Task: estimate the HSE06 hybrid DFT result for monoclinic Cs2TaSbO6 (P21/m, No. 11).
Answer: calculated band gap 4.26 eV

Task: estimate the HSE06 hybrid DFT result for monoclinic SbF4 (C2, No. 5).
Answer: calculated band gap 4.79 eV

Task: estimate the HSE06 hybrid DFT result for tetragonal ThAu2P2 (I41/amd, No. 141).
Answer: calculated band gap 0.00 eV

Q: What does HSE06 hybrid DFT give for orthorhombic thallium monofluoride (Pbcm, No. 57)?
A: The calculated band gap is 4.18 eV.

Measurements on Bi2Se3 (R-3m) find a band gap of 0.27 eV (tetradymite, 298 K).
Q: What does r²SCAN+rVV10 give for rhombohedral dibismuth triselenide?
A: The calculated band gap is 0.62 eV.

Task: estimate the HSE06 hybrid DFT result for orthorhombic PtSnS (Pmn21, No. 31).
Answer: calculated band gap 0.34 eV

Task: estimate the r2SCAN meta-GGA result for Ta2VN3 (P-62m).
Answer: calculated band gap 0.00 eV

Q: What does r²SCAN+rVV10 give for tetragonal rubidium fluoroborate (I-42m, No. 121)?
A: The calculated band gap is 8.44 eV.

Q: What does HSE06 hybrid DFT give for rhombohedral HgBi2Po4 (R-3m, No. 166)?
A: The calculated band gap is 0.00 eV.

Task: estimate the optB88-vdW result for WMo2Te6 (R3m).
Answer: calculated band gap 0.78 eV

Q: What does r2SCAN meta-GGA give for orthorhombic RbBOF2 (Cmc21, No. 36)?
A: The calculated band gap is 6.21 eV.

Q: What does r²SCAN+rVV10 give for tetragonal Cs2SrBr4 (I4/mmm, No. 139)?
A: The calculated band gap is 4.80 eV.

Task: estimate the GGA-PBE result for tetragonal NaAu4Zn2 (I4/mmm, No. 139).
Answer: calculated band gap 0.00 eV

Task: estimate the r2SCAN meta-GGA result for tetragonal Ac2BiPo (P4/mmm, No. 123).
Answer: calculated band gap 0.00 eV

Task: estimate the HSE06 hybrid DFT result for monoclinic Cd(NH3)2Br2 (C2/m, No. 12).
Answer: calculated band gap 4.57 eV

Q: What does r²SCAN+rVV10 give for rhombohedral CdSn2Br6 (R-3m, No. 166)?
A: The calculated band gap is 2.31 eV.

Q: What does r2SCAN meta-GGA give for tetragonal KPdPb (P4/nmm, No. 129)?
A: The calculated band gap is 0.00 eV.

Q: What does GW (G₀W₀@r²SCAN) give for hexagonal CsV3O6(SeO3)(TeO3) (P63, No. 173) (start: r²SCAN)?
A: The calculated band gap is 4.37 eV.

Task: estimate the GW (G₀W₀@r²SCAN) result for irarsite (IrAsS) (P213, No. 198) (start: r²SCAN).
Answer: calculated band gap 2.25 eV

Task: estimate the HSE06 hybrid DFT result for monoclinic Mg5TaO3N3 (C2/m, No. 12).
Answer: calculated band gap 2.81 eV

Task: estimate the HSE06 hybrid DFT result for trigonal CuAsTe2 (P3m1, No. 156).
Answer: calculated band gap 0.89 eV

Task: estimate the HSE06 hybrid DFT result for tetragonal CsIF (I4/mmm, No. 139).
Answer: calculated band gap 2.79 eV

Task: estimate the HSE06 hybrid DFT result for cubic cesium hexachloroselenate(IV) (Fm-3m, No. 225).
Answer: calculated band gap 3.28 eV

Task: estimate the HSE06 hybrid DFT result for monoclinic SrMgZn4P4 (P21/m, No. 11).
Answer: calculated band gap 1.40 eV

Measurements on BiSBr (Pnma) find an optical gap of 1.96 eV (optical absorption).
Q: What does HSE06 hybrid DFT give for trigonal bismuth thiobromide (P3m1, No. 156)?
A: The calculated band gap is 2.31 eV.

Q: What does HSE06 hybrid DFT give for lithium azide (LiN3) (C2/m)?
A: The calculated band gap is 5.07 eV.

Task: estimate the HSE06 hybrid DFT result for cubic Rb4AgAu3 (Im-3m, No. 229).
Answer: calculated band gap 0.00 eV

Q: What does HSE06 hybrid DFT give for tetragonal BaBr2Cl4 (I4/mmm, No. 139)?
A: The calculated band gap is 2.60 eV.

In the lab, TlSn2I5 (I4/mcm) shows a band gap of 2.14 eV.
Task: estimate the r²SCAN+rVV10 result for tetragonal TlSn2I5 (I4/mcm, No. 140).
Answer: calculated band gap 1.55 eV

Task: estimate the HSE06 hybrid DFT result for monoclinic Mg3Co2O6 (C2/m, No. 12).
Answer: calculated band gap 3.91 eV

Task: estimate the HSE06 hybrid DFT result for ZnTeO4 (P2/c).
Answer: calculated band gap 2.92 eV

Task: estimate the r2SCAN meta-GGA result for SrHg2In2 (I4/mmm).
Answer: calculated band gap 0.00 eV